LC-ωPBE-D3(BJ)/SMD//B3LYP-D4 predicts that the H$_{3}$PO$_{4}$-assisted attack of water on SiF$_{3}$-OTi(OH)$_{3}$ (a cluster representing titanium silicate) that breaks the Si–O bond in aqueous solution (3 further explicit waters, etchant at 1 mol/L, associative path) (remark: this method missed its lab check; the change with temperature is unreliable; the metal has fewer neighbors than in many solids, so may react far more easily than its film; the metal may hold too few waters; forms with a further bridge, which can be much lower, were left out) has a log10(k$_{Eyring}$/s⁻¹) per bond at 80 °C with 1 mol/L etchant of 5.1 and a log10(k$_{Eyring}$/s⁻¹) per bond at 160 °C with 1 mol/L etchant of 4.8.
r²SCAN + T-matrix and Boltzmann transport gives Te on Si's site in diamond cubic Si [Fd-3m] (neutral, 1e20 defects/cm³) (remark: this method missed its lab check; rough, as its electronic state depends on the k-points; sensitive to a small gap between the defect's levels) a relative decrease in lattice thermal conductivity κ$_{L}$ at room temperature of 65 % and a 300 K thermal resistivity rise due to defects of 12 m K/kW.
r²SCAN+rVV10 on rev-vdW-DF2 geometries predicts that an ordered monolayer of the thiol C6H6S (R-SH → RS* + ½ H2, R = phenyl) on pristine (0001) facet of Ti (remark: this kind of calculation missed its lab check; r2SCAN+rVV10's magnetism here may be an artefact; at one density or more, a ring has leant over, and binds through its carbons; at one density or more, without spin, though the layer may be magnetic; at one density or more, a packing with broken molecules is lower, so the layer may not last) has a SAM packing density with the lowest energy per adsorbate (3.37 vs 3.85 vs 4.49) of 3.85 molecules/nm².
HSE06+rVV10 on r²SCAN+rVV10 geometries predicts that one Pb atom on a free-standing octahedral (1T) HfSe$_{2}$ monolayer missing one Se atom from its upper face (remark: the same calculation in r2SCAN+rVV10 missed its lab check) has an E$_{b}$ at the lowest-energy site, relative to the free atom (positive = bound) of 3.07 eV and an energy of the most strongly bound site measured from the adatom state on the pristine sheet of -1.17 eV.
PBEsol on rescaled r²SCAN geometries gives F at a vacancy trap on the Al sublattice of Ti$_{2}$AlN [No. 194] (F next to 3 Ti, including the vacancy's formation, F taken from F2 gas, removed Al referred to the pure element) (remark: not checked against measurements) an energy of solution ΔE$_{sol}$ (ZPE not included) of -1.18 eV and an impurity solution energy after r2SCAN zero-point correction of -1.15 eV.
HSE06 predicts that fluorine incorporated on the oxygen sublattice (F$_{\mathrm{O}}$) in HfZrO$_{4}$ [No. 7] (on the O site with 1 Hf + 2 Zr neighbours at a mean 2.11 Å, net spin 1 μB at charge 0 and 0 μB at charge -1) (remark: a lower electronic state was found; such energies were too low in their lab check) has a vertical photoionization energy for electron emission from charge state -1 of 1.58 eV.
r²SCAN on HSE06 geometries gives a hafnium–silicon defect pair (Hf$_{\mathrm{Zr}}$–Si$_{\mathrm{Zr}}$) in m-ZrO$_{2}$ (charge -1, spin 1/2, about C1 symmetry, nucleus: O with 3 Zr at 2.08 to 2.18 Å, 2.69 Å from the atom with the most spin) (remark: in a test radical the isotropic part was over 25% off the all-electron value) a Fermi contact hyperfine coupling a$_{iso}$ of ¹⁷O of -27.1 MHz and a ¹⁷O dipolar hyperfine coupling T (A∥ = a$_{iso}$ + 2T) of -3.33 MHz.
r²SCAN ΔSCF on r²SCAN+rVV10 geometries predicts that a C atom (in C4H13N2Si; bonded to 3 H and N; C-N 1.45 Å; one of 2 alike) of the adsorbed product of the step O-H* + SiH(NMe2)3 → O-SiH(NMe2)2* + HNMe2 on chlorine-passivated α-Al$_{2}$O$_{3}$(0001), 5.1 terminal Cl + 5.1 bridging OH per nm² (coverage 0.73 per nm²) (remark: not checked against measurements; the product may have lower forms) has a chemical shift ΔE$_{b}$ of the C 1s core level relative to C with 3 H and one N as bonded neighbours in an isolated HSi(NMe2)3 molecule of 0.96 eV, an initial-state shift ΔE$_{init}$(C 1s) relative to C bonded to 3 H and N in a free SiH(NMe2)3 molecule of 1.87 eV and a relaxation contribution to the C 1s BE shift relative to C bonded to 3 H and N in the free SiH(NMe2)3 molecule of -0.91 eV.
LDA gives perovskite-type SrZrO$_{3}$ incorporating 1 Al on the Zr sublattice and 1 H in the interstices per 8 formula units (lowest arrangement found, stress-free, space group P1, pseudocubic axes a ≤ b ≤ c) (remark: not checked against measurements; includes local shifts around the defects) a mean polar displacement Δ_Zr along a of 0.012 Å, a mean Zr polar displacement ⟨u$_{b}$⟩ of 0.005 Å and a mean Zr polar displacement ⟨u$_{c}$⟩ of 0.005 Å.
HSE06 gives an indium–vacancy defect pair (In$_{\mathrm{Ga}}$–V$_{\mathrm{N}}$) in hexagonal GaN (charge 0, spin 1/2, about Cs symmetry) a total gallium spin population of 0.57 electrons, a total indium spin population of 0.08 electrons and a total nitrogen spin population of 0.35 electrons.
HSE06-D3(BJ)//r²SCAN+rVV10 gives the reaction SnCl4(g) → SnCl3* + Cl* (dissociative adsorption; SnCl3 goes to the Ge rest atom and Cl to the Ge adatom) at an adatom and the nearest rest atom (bare Ge and bare Ge) on clean Ge(111)-2×2 with adatoms (1.66 nm² cell) (remark: not checked against measurements) a precursor-state adsorption energy before reaction (negative = bound) of -1.46 eV and an energy change on going from the separated reactants to the product of -2.40 eV.
r²SCAN ΔSCF on r²SCAN+rVV10 geometries predicts that a surface In atom (bonded to 5 O, and to N of the adsorbate; 1.5 Å below the adsorbate-free surface's top heavy atom) beside the adsorbed product of the step O-H* + Ta(NMe2)5 → O-Ta(NMe2)4* + HNMe2 on hydroxylated bixbyite In2O3(111), with 3.4 bridging OH per nm² (coverage 0.56 per nm²) (remark: its lab check passed, but had no case like this; the product may have lower forms) has a ΔBE(In 3d5/2) vs. the substrate peak of 0.14 eV, an In 3d5/2 initial-state shift vs. the substrate line of 0.20 eV and an In 3d5/2 core-level shift from the substrate line (final-state part only) of -0.06 eV.